Task: estimate the DFT (PBEsol) result for TiTaC (#160).
Answer: volume per atom 13.2 Å³/atom

Q: What does HSE06 hybrid DFT give for HgZnMg$_2$Se$_4$ (#8) (+2% strain along the [100] axis, no transverse cell relaxation)?
A: The calculated E$_g$^dir is 1.866 eV, the energy difference ΔE with respect to the unstrained lattice is 2.836 meV atom⁻¹ and the uniaxial normal stress (compression negative) is 1.739 GPa.